DFT results

diamond (C), substitutional zinc, charge 0, spin 1, about C2v symmetry, nucleus: C with 3 C at 1.49 to 1.50 Å and 1 Zn at 1.84 Å, with the most spin, mean of 2 alike / DD-PBE0 on HSE06 geometries / isotropic ¹³C hyperfine coupling a: 31.2 MHz / axial ¹³C hyperfine coupling b (A∥ = a + 2b): 24.7 MHz / net spin on the atom (in its Voronoi cell): 0.402 electrons
3C-SiC (F-43m, #216), magnesium substituting for silicon, 3C polytype, charge 0, spin 1, about C3v symmetry, nucleus: C with 3 Si at 1.82 Å and 1 Mg at 2.04 Å, 3.44 Å from the atom with the most spin / r2SCAN on HSE06 geometries (remark: in a test radical the isotropic part was over 25% off the all-electron value) / isotropic ¹³C hyperfine coupling a: -1.16 MHz / axial ¹³C hyperfine coupling b (A∥ = a + 2b): -0.48 MHz